With optB86b-vdW, we obtain for tetragonal PbI4 in No. 121 an average volume per atom of 43.9 A^3/atom.